Calculated properties

We ran vdW-DF2 on the Sr₂LaTaAs₄(100) surface in C2/m, #12 (21.4 Å slab) (remark: doubtful) and found that its DOS within ~0.2 eV of E_F is 0.264 states/eV per atom.

We ran PBEsol on the CuMnAs(100) surface in P4/nmm, #129 (5.3 Å slab) (remark: not the ground state) and found that its DOS within ~0.2 eV of E_F is 0.652 states/eV per atom, its spin polarization near the Fermi level is -16.60 % and its maximum local spin moment is 3.251 Bohr magnetons.